Simulation summary

ordered InGaS0.5Se2.5 [Cm, no. 8] by PET-MAD-S 1.6+D3(BJ) (machine-learned potential) → volume 23.5 Å^3/atom
NaHSe [P4/nmm, no. 129], at the lattice parameters of NaHS by LC-ωPBE → reflectivity R(λ = 589 nm) 5.518 %, index of refraction at 589 nm 1.614, k (589 nm) 0.000, index of refraction at 193 nm 1.740, k (193 nm) 0.000
Co3AlCu3 [Imm2, no. 44] by DFT (LDA) (remark: doubtful: it includes the strain energy of another functional's geometry) → heat of formation 0.04 eV per atom
ReOF4 [C2/c, no. 15] by rev-vdW-DF2 → largest single-site spin moment (m_max) 0.793 Bohr magnetons
Pt5Cu [P4/mmm] by DFT (LDA) (remark: doubtful: it includes the strain energy of another functional's geometry) → heat of formation -0.02 eV per atom
MgCuAs [I4_1md, no. 109] by MACE-MPA-0 (machine-learned potential) → lowest zone-center optical phonon frequency (negative if imaginary) 48.82 1/cm
Ti4MoIr3 [I4/mmm, no. 139] by PET-OMat-S (machine-learned potential) (remark: without LO-TO splitting) → ω_max(Γ) 340 1/cm
BaSrZrS4 [I4mm] by DFT (LDA) → computed minimum vertical band gap 0.612 eV
Sc2AsSb [P63/mmc] by LDA (VWN) → N(E) within ~0.2 eV of EF 0.253 states/eV per atom
Mg5AgIn [P4/mmm, no. 123] by MACE-MPA-0 (machine-learned potential) → lowest zone-center optical phonon frequency (negative if imaginary) 76.15 1/cm
TlYbBr3 [Pm-3m], on the lattice of CsYbBr3 by HSE06+BSE → index of refraction at 589 nm (excitons included) 2.171
In2B3N4As [Imm2, no. 44], +4.5% equibiaxial strain in (001) by rev-vdW-DF2 → volume 12.4 Å^3/atom
Cr3Ge [Fm-3m, no. 225], +0.5% equibiaxial strain in (111) by PBEsol+DMFT → computed bandgap 0.00 eV; vs measured: unstrained Cr3Ge (A15, Pm-3n): band gap = 0 eV (a metal, no gap)
ordered Zn0.6Cd0.2Hg0.2Se0.2Te0.8 [Pm, no. 6], uniaxially strained by +1.5% along [010] by DFT-HSE06 → computed bandgap 0.77 eV
Rb2NaNF6 [Fm-3m, no. 225] by DFT-HSE06 → density ρ 3.747 g/cm³, mean distance to the closest neighbouring atom 2.087 angstrom, cell parameter a 8.294 angstrom, average distance from the Rb site to its 12 nearest neighbors 2.945 angstrom
Nb2TiWC4 [P3m1, no. 156] by DFT-PBEsol → volume 12.3 Å^3/atom